Simulation summary

chalcopyrite AgAlSe₂ (space group I4̄2d) was studied in GGA-PBE, where its energy of formation equals -0.62 eV/atom.
Within PET-MAD-S 1.6 (machine-learned potential), Au₂AgIn (space group Pmm2) is found to have an energy of formation of -0.12 eV/atom.
TaMo₂ (space group Fmmm) was studied in PET-MAD-S 1.6 (machine-learned potential), where its energy of formation equals -0.07 eV/atom.
LiBiSn₂O₆ (space group R3) was studied in MACE-MPA-0 (machine-learned potential), where its energy of formation equals -1.70 eV/atom.
NaMgAs (space group P4/nmm) was studied in PET-MAD-S 1.6 (machine-learned potential), where its energy of formation equals -0.80 eV/atom.
Within GGA-PBE, Y₂MnNiCo₂ (space group Pmma) (1/1 superlattice) (remark: doubtful: it includes the strain energy of another functional's geometry) is found to have an energy of formation of -0.17 eV/atom.
Nb₄CN₂ (space group I4̄m2) was studied in GGA-PBEsol, where its energy of formation equals -1.00 eV/atom.
Pt₃PdSi₂Ge₂ (space group P1) (2/2 superlattice) was studied in PET-OMat-S (machine-learned potential), where its energy of formation equals -0.55 eV/atom.
Within GGA-PBEsol, Li₂F (space group P3̄m1) is found to have an energy of formation of -1.88 eV/atom.
behierite (BTaO₄) was studied in SevenNet-0 (machine-learned potential), where its energy of formation equals -2.71 eV/atom.
NbW2CrAs2 (space group P4mm) was studied in rev-vdW-DF2 (remark: doubtful: it includes the strain energy of another functional's geometry), where its energy of formation equals -0.04 eV/atom.
Within SevenNet-0 (machine-learned potential), CsAgO (space group Cmcm) (remark: doubtful: it relaxed to a cell whose proportions differ from the given one's by over 8%) is found to have an energy of formation of -0.78 eV/atom.
Al₄SbAsBi₂ (space group P4̄m2) (3/3 superlattice) was studied in MACE-MPA-0 (machine-learned potential), where its energy of formation equals -0.08 eV/atom.
Within GGA-PBEsol, rock-salt AgCl (space group Fm-3m) is found to have an energy of formation of -0.42 eV/atom. Experimentally, it has a formation enthalpy of -127.1 kJ/mol (298 K).
Within GGA-PBE, a nanosheet of WTe₂ (remark: doubtful: it includes the strain energy of another functional's geometry) is found to have an energy of formation of 0.06 eV/atom.
CuTaO₃ (space group R3̄c) was studied in r²SCAN, where its energy of formation equals -2.23 eV/atom.
Ni6FePt (space group R-3m) (2 + 2 superlattice) was studied in GGA-PBE, where its energy of formation equals -0.07 eV/atom.
Within GGA-PBEsol, HfTiTa₂N₄ (space group P2/m) is found to have an energy of formation of -1.54 eV/atom.
Within GGA-PBE, Zn₄SSe₂Te (space group I4̄2m) is found to have an energy of formation of -0.65 eV/atom.
Within GGA-PBE, PtPdTe₂Se₂ (space group P2) (2/2 superlattice) (remark: doubtful: it includes the strain energy of another functional's geometry) is found to have an energy of formation of -0.32 eV/atom.
Within TPSS, InNaO (space group P4/mmm) (remark: doubtful: it includes the strain energy of another functional's geometry) is found to have an energy of formation of -0.92 eV/atom.
SnGeSeS (space group Cm) (2 + 2 superlattice) was studied in PET-OMAD-S (machine-learned potential), where its energy of formation equals -0.34 eV/atom.
Within AM05, BaLaSi₄ (space group P6/mmm) (remark: doubtful: it includes the strain energy of another functional's geometry) is found to have an energy of formation of -0.53 eV/atom.
Within PET-OMat-S (machine-learned potential), Ti₄Al₂BiSb (space group Pmmm) (1/1 superlattice) is found to have an energy of formation of -0.18 eV/atom.